Crystal	Symmetry	Functional	Remark	Result
NaCa2BiO	#123	SOGGA	-	direction-averaged hole mass m_h (harmonic mean) 0.145 m_0; isotropic shear modulus μ (Hill approximation) 42.95 GPa; polycrystalline Young's modulus (Hill) 101.7 GPa; single-crystal elastic constant C11 109.2 GPa; single-crystal elastic constant C12 35.45 GPa
Rb3LuBrCl5	#1	r2SCAN+D4	doubtful	direction-averaged hole mass m_h (harmonic mean) 4.977 m_0
In6GaP4As3	R3m	r2SCAN+D3(BJ)-ATM	-	direction-averaged hole mass m_h (harmonic mean) 0.120 m_0
TiSi4C5	#82	r2SCAN	doubtful	direction-averaged hole mass m_h (harmonic mean) 1.183 m_0
MgTiRhIn	F-43m	r2SCAN	-	direction-averaged hole mass m_h (harmonic mean) 0.878 m_0
In2AlGa3As4P2	#8	r2SCAN	-	direction-averaged hole mass m_h (harmonic mean) 0.156 m_0; ΔE_mix vs. P3m1 InAl2As2P and P3m1 InGa2As2P -2.469 meV per atom
KGeO6I	#149	PBEsol	doubtful	direction-averaged hole mass m_h (harmonic mean) 5.253 m_0
Au2HgSiSe4	#121	HISS	-	direction-averaged hole mass m_h (harmonic mean) 0.141 m_0
half-Heusler TiPdGe	-	PBEsol	-	direction-averaged hole mass m_h (harmonic mean) 0.836 m_0; isotropic shear modulus μ (Hill approximation) 55.17 GPa; polycrystalline Young's modulus (Hill) 147.5 GPa; single-crystal elastic constant C11 194.8 GPa; single-crystal elastic constant C12 128.4 GPa
MgY2HfO6	#148	mBJ	-	direction-averaged hole mass m_h (harmonic mean) 1.540 m_0
Al7P2As3Sb2	#160	r2SCAN	-	direction-averaged hole mass m_h (harmonic mean) 0.294 m_0
CaSn3Te4	#221	r2SCAN	doubtful: the gap is so narrow that the bands may be inverted	direction-averaged hole mass m_h (harmonic mean) 0.036 m_0
InGaAl3P5	R3m	AK13	-	direction-averaged hole mass m_h (harmonic mean) 0.475 m_0
Mg3ZnSTe3	Pmm2	PBEsol	-	direction-averaged hole mass m_h (harmonic mean) 0.481 m_0; isotropic shear modulus μ (Hill approximation) 15.21 GPa; polycrystalline Young's modulus (Hill) 40.89 GPa; maximum phonon frequency at Γ (simulation cell) 324.0 cm-1; ΔE_mix vs. Pmm2 Mg4STe3 and Pmm2 Zn4STe3 -12.81 meV per atom; Hill-averaged Poisson ratio 0.344
BaSr2Cd2O5	#12	HISS+SOC	doubtful	direction-averaged hole mass m_h (harmonic mean) 1.601 m_0
Cs2SrCaH6	#225	r2SCAN	-	direction-averaged hole mass m_h (harmonic mean) 0.984 m_0
Ge3S5Se	#8	r2SCAN	-	direction-averaged hole mass m_h (harmonic mean) 0.491 m_0
Na3Ba2CaP2Bi	#38	r2SCAN+D4	-	direction-averaged hole mass m_h (harmonic mean) 0.372 m_0
Hg2Zn2SeTe3	#115	r2SCAN	doubtful: the gap is so narrow that the bands may be inverted	direction-averaged hole mass m_h (harmonic mean) 0.066 m_0
Rb2Na2SeTe	P4mm	PBEsol	doubtful	direction-averaged hole mass m_h (harmonic mean) 1.028 m_0
Sr2SeF2	#139	MS-PBEl	-	direction-averaged hole mass m_h (harmonic mean) 0.899 m_0
Cs2LiSb	F-43m	LDA	-	direction-averaged hole mass m_h (harmonic mean) 0.694 m_0
AuCuInGaTeSe3	#1	HSE06	-	direction-averaged hole mass m_h (harmonic mean) 0.186 m_0; ΔE_mix vs. I-4 AuCuInGaTe4 and I-4 AuCuInGaSe4 8.309 meV per atom
BeAl2SiN4	I-42m	LMBJ	doubtful	direction-averaged hole mass m_h (harmonic mean) 0.797 m_0
Al3GaTiO8	#8	LDA	doubtful	direction-averaged hole mass m_h (harmonic mean) 3.599 m_0
Ca3BAsO3	#194	LMBJ	doubtful	direction-averaged hole mass m_h (harmonic mean) 1.570 m_0
BaSrTiSe4	#11	r2SCAN	doubtful	direction-averaged hole mass m_h (harmonic mean) 0.842 m_0
PtSiO3	#12	SCAN+rVV10	doubtful	direction-averaged hole mass m_h (harmonic mean) 2.541 m_0
Ca2LaNbO6	#87	BEEF-vdW	doubtful	direction-averaged hole mass m_h (harmonic mean) 1.696 m_0
BaCdO2	#152	WC	doubtful	direction-averaged hole mass m_h (harmonic mean) 4.860 m_0
In2GaAl3Sb6	#115	AK13	-	direction-averaged hole mass m_h (harmonic mean) 0.181 m_0
Sr4AsSbBr2	#10	r2SCAN	-	direction-averaged hole mass m_h (harmonic mean) 0.603 m_0